{"compound": "hexagonal V2MoB6", "space_group": "P6/mmm", "method": "rev-vdW-DF2", "average DOS within approximately ±0.2 eV of the Fermi level [states/eV per atom]": 0.413}
{"compound": "triclinic Hg6S2Te3Se", "space_group": "P1", "method": "PET-MAD-S 1.6 (machine-learned potential)", "shear sound speed (polycrystalline) [km/s]": 1.327, "Debye characteristic temperature from elastic data [K]": 141.3}